Calculations on Lu10PN in P2/m with hybrid DFT (HSE06) yield a calculated E_gap of 0.00 eV.
With WC, we obtain for trigonal Hf2TiSnC4 in No. 156 (remark: doubtful: the k-points may have missed a band edge, or a crossing of bands) a calculated E_gap of 0.94 eV.